HSE06 gives BiSbOSe2 (Cmc2_1) (remark: doubtful: it includes the strain energy of another functional's geometry) an energy of mixing from Bi2OSe2 and Sb2OSe2 in the Cmc21 structure of 17.37 meV/atom.